Computed values

Within B3LYP, orthorhombic TiGeO4 in Cmmm (biaxial ε∥ = +1.6%, (001) plane) is found to have a calculated min. direct gap of 3.102 eV.